DFT-PBEsol gives rhombohedral ordered In0.5Ga2.5BN4 [R3m] (remark: doubtful) a mean electronic relative permittivity of 6.253 and a long-wavelength refractive index (mean over directions) of 2.501.
DFT-PBEsol predicts that monoclinic Ba3SiSe2S2O [Cm] has a mean electronic relative permittivity of 5.076 and a long-wavelength refractive index (mean over directions) of 2.253.
DFT-r2SCAN predicts that rhombohedral CdGaAsSe [R3m] (remark: doubtful) has a mean electronic relative permittivity of 9.695 and a long-wavelength refractive index (mean over directions) of 3.114.
DFT-PBEsol predicts that Au2In2Te3Se [P1] (remark: doubtful) has a mean electronic relative permittivity of 16.10 and a long-wavelength refractive index (mean over directions) of 4.013.
DFT-r2SCAN predicts that NaCl-type BaTe has a mean electronic relative permittivity of 5.299, a long-wavelength refractive index (mean over directions) of 2.302 and a birefringence (extraordinary less ordinary index) of 0.000. Experiment gives it an electronic permittivity of 5.3 (rock-salt) and a refractive index of 2.44 (at 589 nm).
DFT-PBEsol predicts that rhombohedral CdGa4P4Se [R3m] (+1% uniaxial strain along [0001], other dimensions held) (remark: doubtful) has a mean electronic relative permittivity of 10.50 and a long-wavelength refractive index (mean over directions) of 3.241.
DFT-r2SCAN predicts that monoclinic CsKLi4LaAcAs4 [Cm] has a mean electronic relative permittivity of 7.595 and a long-wavelength refractive index (mean over directions) of 2.756.
PBEsol+D3(BJ)-ATM predicts that tetragonal MgScNO [P4/mmm] (remark: doubtful) has a mean electronic relative permittivity of 7.800 and a long-wavelength refractive index (mean over directions) of 2.793.
r2SCAN+D3(BJ) gives monoclinic KZrPO5 [C2/c] a mean electronic relative permittivity of 3.230 and a long-wavelength refractive index (mean over directions) of 1.797.
SG4 predicts that Cs2O8IBr [I-4m2] has a mean electronic relative permittivity of 2.493, a long-wavelength refractive index (mean over directions) of 1.579 and a birefringence (extraordinary less ordinary index) of -0.014.
DFT-PBEsol predicts that tetragonal rutile SnO2 (remark: doubtful) has a mean electronic relative permittivity of 4.700 and a long-wavelength refractive index (mean over directions) of 2.168. In experiments on it, the electronic permittivity is 4 (rutile, directional average) and the refractive index is 1.997 (tetragonal, 293 K).
DFT-PBEsol gives Pb2SnZnSe4 [Pm] (on the lattice of Pb2SnZnS4) (remark: doubtful) a mean electronic relative permittivity of 12.82 and a long-wavelength refractive index (mean over directions) of 3.581.
DFT-PBEsol gives orthorhombic Bi2O2S [Pnnm] (remark: doubtful) a mean electronic relative permittivity of 11.28 and a long-wavelength refractive index (mean over directions) of 3.358.
DFT-r2SCAN gives rhombohedral NaAg2BiBr6 [R3] a mean electronic relative permittivity of 4.334, a long-wavelength refractive index (mean over directions) of 2.082 and a birefringence (extraordinary less ordinary index) of -0.025.
DFT-PBEsol gives orthorhombic BaLaNaS3 [Cmcm] a mean electronic relative permittivity of 5.560 and a long-wavelength refractive index (mean over directions) of 2.358.
DFT-r2SCAN gives tetragonal Sr2SF2 [I4/mmm] a mean electronic relative permittivity of 3.405, a long-wavelength refractive index (mean over directions) of 1.845 and a birefringence (extraordinary less ordinary index) of -0.113.
DFT-PBEsol predicts that triclinic ordered BaSi0.75Ge0.25O3 [P1] has a mean electronic relative permittivity of 3.132 and a long-wavelength refractive index (mean over directions) of 1.770.
DFT-r2SCAN gives monoclinic KRbSiF2Cl4 [Cm] a mean electronic relative permittivity of 2.351 and a long-wavelength refractive index (mean over directions) of 1.533.
DFT-PBEsol gives Cd2SnSSe2 [P3m1] (remark: doubtful) a mean electronic relative permittivity of 8.355 and a long-wavelength refractive index (mean over directions) of 2.891.
DFT-PBEsol gives Rh4Sb3AsSe4 [R3] (remark: doubtful) a mean electronic relative permittivity of 22.79 and a long-wavelength refractive index (mean over directions) of 4.774.
DFT-PBEsol predicts that monoclinic SrLuAgSe3 [C2/m] (remark: doubtful) has a mean electronic relative permittivity of 8.286 and a long-wavelength refractive index (mean over directions) of 2.878.
r2SCAN+D3(BJ) gives Y2Ge2O7 [C2/m] a mean electronic relative permittivity of 3.274 and a long-wavelength refractive index (mean over directions) of 1.810. In experiments on Y2Ge2O7 (P41212), the refractive index is 1.84.
r2SCAN+D3(BJ)-ATM gives orthorhombic ordered Zn0.5Mg0.5O [Pmmn] a mean electronic relative permittivity of 3.745 and a long-wavelength refractive index (mean over directions) of 1.935.
DFT-r2SCAN gives orthorhombic Cs2MgICl3 [Immm] a mean electronic relative permittivity of 2.696 and a long-wavelength refractive index (mean over directions) of 1.642.